{"formula": "monoclinic MoSeTe", "sg": "#6", "case": "+0.8% equibiaxial strain in (001)", "xc": "HSE06@PBE", "calculated smallest direct gap [eV]": 1.302}
{"formula": "hexagonal AlCr₂Ti₂N₃", "sg": "#186", "xc": "GGA-PBE", "density of states within about 0.4 eV of the Fermi level [states/eV per atom]": 0.469, "spin polarisation near the Fermi level [%]": 14.74, "largest spin moment on one atom [μB]": 2.270}